Calculated properties

rev-vdW-DF2 predicts that H2(ads) → 2 H(ads) on Ru(10-15) with 11.8 preadsorbed O atoms per nm² (surface cell area 1.35 nm²) (remark: this method missed its lab check on clean surfaces' barriers; the search may have missed a lower arrangement of the layer; no saddle, and the path may rise further) has a maximum energy along the proposed reaction path, relative to the adsorbed reactant of 0.10 eV, a maximum energy along the proposed path relative to the separately adsorbed products of 0.01 eV and an energy of the highest point on the proposed path relative to the gas-phase reactant of -0.24 eV.
r2SCAN+rVV10//rev-vdW-DF2 predicts that the reaction AlH(Cp)* → AlH* + (Cp)* on Al/Ir-terminated IrAl(110) (remark: the same calculation in rev-vdW-DF2 missed its lab check; only an estimate, as no saddle converged) has an activation barrier relative to the adsorbed reactant of 0.89 eV.
r2SCAN on r2SCAN+rVV10 geometries predicts that a W atom (bonded to 4 N, and to 2 O of the surface) of intact adsorbed W(NtBu)2(NMe2)2 on clean (0001)-oriented α-Al2O3 surface (adsorbed at a surface density of 0.73 × 10¹⁴ per cm²) (remark: less sure, as electrons probably drifted into a level that the hole pulls down) has a W Bader charge (core-hole state, incl. hole charge) of 2.19 e and a Bader electron gain ΔN of the adsorbate in response to core ionization (overestimates the transferred charge) of 0.31.
DFT (r2SCAN) predicts that an O atom (bonded to 3 In; 3.13 Å from the defect) at an O vacancy (charge 0; the missing O was bonded to 3 In; nearest metals In at 1.9 Å, In at 2.0 Å, In at 2.3 Å, In at 3.5 Å and In at 3.8 Å) in non-crystalline In–Ga–Zn oxide with [In]:[Ga]:[Zn] = 10:1:1 (remark: such values missed their lab check; a learned potential made the glass; it may ionize in a larger cell) has an oxygen-17 quadrupolar coupling C_Q of 5.43 MHz and an electric field gradient asymmetry parameter of 0.16.
r2SCAN-D4//ωB97X-D3(BJ) predicts that the gas-phase dissociation SnCl3(OSiMe3) → SnCl3 + OSiMe3 (remark: not checked against measurements) has a D_0 of 3.62 eV.
ωB97M-V//ωB97X-D3(BJ) gives the gas-phase dissociation GeH2(NMe2)2 → GeH2(NMe2) + NMe2 (remark: not checked against measurements) a D_0 of 2.96 eV.
r2SCAN with semicore states gives an O atom (bonded to 1 Ga and 2 Zn at 1.81 to 1.93 Å) in reduced-density amorphous InGaZnO4 (ρ = 5.24 g cm⁻³) (pristine, quenched model 6) (remark: such values missed their lab check; a learned potential made the glass) an oxygen-17 quadrupolar coupling C_Q of 4.82 MHz.
PBE0-D3(BJ)//ωB97X-D3(BJ) gives the gas-phase dissociative electron attachment e⁻ + Zr(OMe)3(SMe) → Zr(OMe)2(SMe)⁻ + OCH3 (remark: not checked against measurements) a thermodynamic threshold energy at 0 K of 4.40 eV.
HISS gives oxygen vacancy near the a-HfO2/a-InGaZn4O7 interface (6.7 Å into the a-InGaZn4O7 from interface 1) (remark: one site in one model; a metastable level in HSE06; the same calculation in HSE06 missed its lab check) an E_t − E_v (+1/0), a-InGaZn4O7 of 2.35 eV.
B3LYP-D4/C-PCM predicts that the third intermediate in the aqueous cleavage of the Si-O bond of Si(CH3)(OH)2-OH (a cluster model of a low-k organosilicate) by HF (3 further explicit waters, etchant at 1 mol/L, associative path; at this point: adduct) has a Si–O distance to the leaving group of 2.041 Å, a silicon–fluorine distance in the new bond of 1.694 Å and an angle between the newly formed bond and the leaving-group bond of 175 deg.
r2SCAN+rVV10//rev-vdW-DF2 gives SiF4 adsorbed on Co/Si-terminated CoSi2(110) (remark: the same calculation in rev-vdW-DF2 missed its lab check on binding energies) a harmonic Gibbs free energy of adsorption at 10 Pa and 200 °C of 0.77 eV, a harmonic Gibbs free energy of adsorption at 10 Pa and 300 °C of 0.98 eV and a harmonic Gibbs free energy of adsorption at 10 Pa and 400 °C of 1.18 eV.
HISS + transition-state theory with r2SCAN prefactors predicts that two H sitting in one O vacancy of amorphous In-Ga-Zn oxide having In:Ga:Zn = 2:1:1 (averaged over sites) (remark: a learned potential made the glass; not checked against measurements; a larger cell would probably lower r2SCAN's barrier at some sites) has a lg of the lowest-barrier 2 metal–H → H2 rate in s⁻¹, 0 charge state, 100 °C of -7.8, a lg of the lowest-barrier 2 metal–H → H2 rate in s⁻¹, 0 charge state, 250 °C of -1.7 and a lg of the lowest-barrier 2 metal–H → H2 rate in s⁻¹, 0 charge state, 400 °C of 1.7.
DD-RSH-CAM predicts that interstitial Fe in zinc-blende GeSi [F-43m] has a shortest Fe–Si separation, defect charge +2 of 2.50 Å, a shortest Fe–Si separation, defect charge +1 of 2.44 Å and a shortest Fe–Si separation, defect charge 0 of 2.43 Å.
ωB97M-V//ωB97X-D3(BJ) predicts that the gas-phase dissociation InMeF(dmp)⁺ → InMe(dmp)⁺ + F (dmp: 3-dimethylaminopropyl) (remark: not checked against measurements) has an energy change on dissociation at 0 K of 2.66 eV.
DFT (r2SCAN) gives a vacancy–Si defect pair (VGa–SiGa) in wurtzite GaN [P63mc, hexagonal] (in the q = -2 charge state) a net atomic charge from Bader analysis for one N atom 1.2 Å from the center of the defect of -1.89 e, an average Bader charge of 2 N atoms 2.4 Å from the defect center of -1.85 e, an average Bader charge of 2 N atoms 2.7 Å from the defect center of -1.58 e, an average Bader charge of 4 Ga atoms 2.7 Å from the defect center of 1.62 e, a net atomic charge from Bader analysis for one N atom 3.3 Å from the center of the defect of -1.84 e and an average Bader charge of 2 Ga atoms 3.5 Å from the defect center of 1.62 e.
r2SCAN+rVV10 gives a Cl atom (bonded to Hf, and to Cu of the surface) of intact adsorbed HfCp2Cl2 on bare Cu(111) (coverage 1.14 per nm²) a chlorine–hafnium bond length of 2.47 Å, an adsorbate–surface Cl–Cu bond length of 2.49 Å and a height h above the top non-H atom of the adsorbate-free slab of 2.5 Å.